Calculated properties

Crystal & Space group & Case & Theory & Remark & Result \\
\hline
ordered Zr0.25Ti0.75O2 & #1 & - & GGA-PBE & doubtful: the cells may differ in a second way, such as a distortion that only some of them made, so their differences needn't come from the stated change & cell parameter a 3.883 Å; average nearest-neighbor distance 1.927 Å \\
ordered Zr0.75Ti0.25O2 & #42 & substitutional fluorine impurity at the oxygen site (F_{O}) (3-fold site), 1 of 16 replaced & GGA-PBE & doubtful: it relaxed to a cell whose proportions differ from the given one's by over 8% & ΔE_sub 0.35 eV \\